Calculated properties

Q: What does DFT-PBEsol give for the (110) surface of B2 NiAl (Pm-3m) (10.1 Å film)?
A: The surface energy is 1.82 J/m2.

In experiments on Pd (Fm-3m), the work function is 4.97 eV (after 1000 h outgassing at 900 K, photoelectric).
Q: What does DFT-r2SCAN give for Pd (001) (Fm-3m, no. 225) (5.9 Å thin film)?
A: The work function is 5.10 eV.

Task: estimate the DFT-PBEsol result for the (100) surface of Zr2Ga (I4/mcm) (6.6 Å film).
Answer: density of states within about 0.2 eV of the Fermi level 1.263 states/eV per atom

Task: estimate the DFT-PBEsol result for Cu incorporated on the Zn sublattice (Cu_Zn) (site 2 of 2) in ZnMgO2 (P3m1, no. 156) (1 of 8 replaced).
Answer: net spin moment of the cell 1 μB and largest spin moment on one atom 0.557 μB

Task: estimate the PBE+D3 result for In incorporated on the Zn sublattice (In_Zn) in ZnSnTe2 (R3m, no. 160) (1 of 7 replaced).
Answer: substitution energy 0.34 eV

Q: What does DFT-r2SCAN give for Pd incorporated on the Ti sublattice (Pd_Ti) (6-fold site) in TiHfO4 (Cm, no. 8) (1 of 8 replaced) (remark: doubtful: it includes the strain energy of another functional's geometry)?
A: The substitution energy is 9.67 eV.

Q: What does DFT-PBEsol give for rock-salt LiH (remark: doubtful)?
A: The mean distance to the nearest neighbour is 2.000 Å and the shortest distance between two atoms is 2.000 Å.

Q: What does rVV10 give for diamond cubic Sn (110) (7.0 Å slab, dangling bonds saturated with H)?
A: The ionization energy is 4.80 eV.

Q: What does SevenNet-l3i5 (machine-learned potential) give for hexagonal FeTe (11-20) (4.0 Å thin film)?
A: The surface energy is 0.35 J/m2.

Q: What does DFT-PBEsol give for Ru (111) (Fm-3m, no. 225) (6.5 Å thin film)?
A: The surface energy is 2.67 J/m2.

Q: What does DFT-PBEsol give for GaInNSb (11-20) (R3m, no. 160) (3.9 Å thin film)?
A: The theoretical smallest direct gap is 1.583 eV.

Task: estimate the HSE06@PBE result for a nanosheet of Al3Se2S.
Answer: theoretical band gap 2.72 eV

Q: What does DFT-r2SCAN give for ZnHgMg2O4 (010) (Amm2, no. 38) (8.0 Å thin film) (remark: doubtful: the cells may differ in a second way, such as a distortion that only some of them made, so their differences needn't come from the stated change)?
A: The surface energy is 1.65 J/m2.

Task: estimate the DFT (LDA) result for a nanosheet of WNbS4 (Cm, no. 8) (layer number N = 1).
Answer: work function 6.13 eV

Q: What does r2SCAN+rVV10 give for PdNiInSb (Pmn21) (remark: doubtful: it includes the strain energy of another functional's geometry)?
A: The formation energy is -0.32 eV/atom.

Q: What does DFT-PBE give for the (11-20) surface of AlBAs2 (R3m) (5.6 Å film)?
A: The surface energy is 0.66 J/m2.

Q: What does DFT-PBE give for BiSi2NbO8 (I-4m2)?
A: The mean electron effective mass is 1.35 m_e.

Task: estimate the DFT-PBE result for NiPtGe2 (010) (Pmc21, no. 26) (6.0 Å thin film) (remark: doubtful: it includes the strain energy of another functional's geometry).
Answer: surface energy 1.64 J/m2

Task: estimate the MS2 result for the (010) surface of GaAlAs2 (Cm) (4.0 Å film) (remark: doubtful: it includes the strain energy of another functional's geometry).
Answer: surface energy 0.65 J/m2

Measurements on undoped SiC (2H, P63mc) find a band gap of 3.2 eV.
Q: What does HSE06@PBE give for neutral C on the Si site (C_Si) in wurtzite SiC (-0.75% biaxial strain in the (0001) plane, 48-atom supercell)?
A: The theoretical widest gap near the Fermi level is 3.148 eV and the theoretical gap between filled and empty levels is 3.148 eV.

Q: What does PW91 give for Pd2SrPAs (P4mm, no. 99)?
A: The density of states within about 0.4 eV of the Fermi level is 0.394 states/eV per atom.

Task: estimate the DFT-PBE result for W3Ti2 (100) (C2/m, no. 12) (12.9 Å thin film).
Answer: density of states within about 0.2 eV of the Fermi level 1.178 states/eV per atom

Task: estimate the revTPSS result for MoW3 (Cmmm, no. 65).
Answer: density of states within about 0.4 eV of the Fermi level 0.508 states/eV per atom

Q: What does EAM (force field) give for the (110) surface of WMo3 (P4/mmm) (6.7 Å film)?
A: The surface energy is 2.28 J/m2.